According to GW (G0W0@PBEsol), B1 AlN (under 3 GPa pressure) has a calculated Eg of 6.22 eV. Experiment gives AlN (2H, P63mc) at ambient pressure a band gap of 6.2 eV (direct).

According to PBEsol, Si3C2Ge (Cm, no. 8) (under 6 GPa pressure) has a largest Si–ligand distance in the first coordination shell of 2.426 Å and a relative volume change of -9.466 %.